Calculated properties

crystal	symmetry	functional	atomic volume [Å³ per atom]
InGaP2O8	C2	PBE0	16